First-principles data

Crystal	Space group	System	Theory	Result
AsCW3	Cmcm	-	r²SCAN+SOC	ΔE_f 0.3 eV/atom
Ag4C4N4STe3	Pm	(001)-plane biaxial strain: +4.5%	TASK	strong-absorption onset (α = 10 μm⁻¹) 3.760 eV; reflectance at 589 nm 11.66 %; n at 589 nm 2.037; n at 193 nm 1.450; extinction coefficient at 193 nm 1.059
Na3ScCl6 (sodium scandium chloride)	R3	-	PET-OMat-S (machine-learned potential)	min. optical phonon freq. at Γ (imag. as negative) 70.99 cm⁻¹
TaCo6Ti5	Cmmm	-	DFT-PBEsol	cell volume per atom 13 Å3/atom